At the r2SCAN meta-GGA level, AlGa₂InN₂As₂ in Pm, no. 6 (at 4 GPa) shows a cell parameter a of 6.311 Å, a lattice parameter b of 3.521 Å, a length of lattice vector c of 6.322 Å, a volumetric mass density of 5.705 g/cm^3, a mean nearest-neighbour distance of 2.108 Å and a smallest first-neighbour distance of arsenic of 2.321 Å.
According to r2SCAN meta-GGA, Mg2HfZr3In6 in I4mm has a mean atomic volume of 22.0 Å3/atom.
At the GGA-PBEsol level, CoPdZn10 in C2/m (remark: without LO-TO splitting) shows an ω_max(Γ) of 231 1/cm.
At the PET-MAD-S 1.6 (machine-learned potential) level, Bi₂Sn₂NaK in P4mm, no. 99 shows an elastic tensor component C44 of 2.30 GPa, a Poisson's ratio (Voigt–Reuss–Hill average) of 0.433, a longitudinal acoustic velocity (polycrystalline average) of 1.997 km s⁻¹, a polycrystalline shear wave velocity of 0.685 km s⁻¹ and a Debye temperature (elastic) of 69.28 K.
At the CHGNet 0.3.0 (machine-learned potential) level, aluminum orthoarsenate (AlAsO₄) in I4̄, no. 82 (+3% (001) biaxial strain, out-of-plane dimension fixed) shows a strain energy of 4.258 meV per atom and an average in-plane stress (tensile positive) of 1.126 GPa.
At the GGA-PBEsol level, Ta₂Hf₂C₃N in Pmmm, no. 47 shows a mean atomic volume of 11.4 Å3/atom.
At the PET-OMat-S (machine-learned potential) level, Cu₄PtHf in F4̄3m, no. 216 shows a Hill shear modulus of 63.13 GPa, a VRH-averaged elastic modulus E of 167.7 GPa, an elastic tensor component C11 of 250.2 GPa, an elastic tensor component C12 of 118.6 GPa, an elastic tensor component C44 of 61.41 GPa and a Poisson's ratio (Voigt–Reuss–Hill average) of 0.328.
According to r2SCAN meta-GGA, MoAs2 in C2/m has a Debye temperature (elastic) of 442.2 K.
According to GGA-PBEsol, Zn₂Hg₃S₅ in R3m, no. 160 has a bulk modulus of 65 GPa.
According to PET-MAD-S 1.6 (machine-learned potential), Al₃ScN₄ in P3m1, no. 156 (biaxially strained by -1% in the (0001) plane) has a lattice thermal conductivity (κ_xx + κ_yy + κ_zz)/3 at 300 K of 94.94 W/m·K, a lattice contribution to the thermal conductivity normal to the c axis at 300 K of 121.4 W/m·K, a c-axis lattice thermal conductivity at 300 K of 41.94 W/m·K and an isotopically pure lattice thermal conductivity κ_pure at 300 K, averaged over x, y and z of 95.01 W/m·K.
According to WC, SnAg₄Pt in C2/m, no. 12 (remark: doubtful) has an electronic density of states near the Fermi level (within about 0.2 eV) of 0.297 states/eV per atom.
According to PET-MAD-S 1.6 (machine-learned potential), AgPdSc in Cmcm, no. 63 (applied [010]–[100] shear of +4.5%) has a strain energy of 6.146 meV per atom and a σ_shear of 2.462 GPa.